Computed values

Formula  Symmetry  System  Method  Remark  Maximum zone-center phonon frequency (no LO-TO splitting) [cm-1]
orthorhombic Hg₄S₃Se  Pmn2₁  -  PET-OMat-S (machine-learned potential)  without LO-TO splitting  253
triclinic HfSnSiGeO₇  P1  -  HSE06  without LO-TO splitting  962
tetragonal Pd₂YGe₂  I4/mmm  +0.5% [100] uniaxial strain  PBEsol  without LO-TO splitting  270
orthorhombic RbNaO₂  Imm2  -  LDA  without LO-TO splitting  856
triclinic Sr₄AsP₁₁  P1  fixed Ba₄AsP₁₁ cell  r²SCAN  without LO-TO splitting  453
orthorhombic Zn₇S₃Te₄  Imm2  under +1.5% shear between [001] and [100]  Stillinger-Weber (force field)  without LO-TO splitting  458
orthorhombic Tl₂Ba₂O₅  Ima2  -2.4% biaxial strain parallel to (001)  r²SCAN  without LO-TO splitting  593
rhombohedral Cu₃Ag₂Ge  R-3m  -  PET-OMat-S (machine-learned potential)  without LO-TO splitting  307
orthorhombic Ga₂In₂Zn₄SrBa  Amm2  -  PET-OMat-S (machine-learned potential)  without LO-TO splitting  178
tetragonal SnSrN₂  I-42d  -  PBEsol  without LO-TO splitting  655
tetragonal InZnAgMn  P4mm  -2.25% [110] uniaxial strain  PBEsol  doubtful: it relaxed to a cell whose proportions differ from the given one's by over 8%; without LO-TO splitting  223
orthorhombic PtCo₅  Cmmm  -  HSE06  doubtful: the run may have ended in a false, metastable or unconverged electronic or spin state; without LO-TO splitting  367
rhombohedral TeSeO₆  R-3  -  LDA  without LO-TO splitting  766
hexagonal Ga₃NiIr₂Ti₃  P-62m  -  MACE-MPA-0 (machine-learned potential)  without LO-TO splitting  232
BeCd2ZnTe4  R3m  -  r²SCAN  without LO-TO splitting  463
tetragonal RhMnHf₂  P4/mmm  +1.6% [110] uniaxial strain, lateral dimensions fixed  PBEsol  without LO-TO splitting  235
rhombohedral Al₂PSb  R3m  +2.25% [0001] uniaxial strain, lateral dimensions fixed  MACE-MPA-0 (machine-learned potential)  without LO-TO splitting  401
trigonal RhAgRb₂H₆  P-3m1  (0001) in-plane biaxial strain of -4.5%, no out-of-plane cell relaxation  PBEsol  without LO-TO splitting  1838
cubic PdYLiSi  F-43m  -  PBEsol  without LO-TO splitting  360
YSi2  I4/mmm  -  PBEsol  without LO-TO splitting  489
triclinic NbTe₂Br₂  P-1  +4.5% biaxial strain parallel to (001)  PET-OMat-S+D3(BJ) (machine-learned potential)  without LO-TO splitting  249
Cu2ZnGeS3Te  Cm  -  HSE06  without LO-TO splitting  369
HgSnSTe  C2/m  on the lattice of PbSnSTe  SevenNet-l3i5 (machine-learned potential)  without LO-TO splitting  143
FeB-type hafnium monoboride  -  -  PET-OMAD-S (machine-learned potential)  without LO-TO splitting  642
tetragonal InB₄P₄Sb  I-4  -  PET-OMAD-S (machine-learned potential)  without LO-TO splitting  711
hexagonal Ga₃Ba₂Si  P6/mmm  -3% biaxial strain parallel to (11-20)  r²SCAN  without LO-TO splitting  339
monoclinic SnCaC₄N₄S₄  C2  -  PBEsol  without LO-TO splitting  2022
K2InBiCl6  R3  +1.12% shear strain between [11-20] and [0001]  r²SCAN  without LO-TO splitting  242
beta-gallium(III) selenide  Cc  +3% biaxial strain parallel to (010)  PBEsol  without LO-TO splitting  272
tetragonal Al₄NiSi  P4/mmm  -  r²SCAN  doubtful; without LO-TO splitting  361
tetragonal Be₂SeTe  I-42d  +2.25% biaxial strain parallel to (100)  PBEsol  without LO-TO splitting  558
tetragonal In₃BN₂P₂  P-4m2  +0.75% biaxial strain parallel to (001)  PET-OMAD-S (machine-learned potential)  without LO-TO splitting  630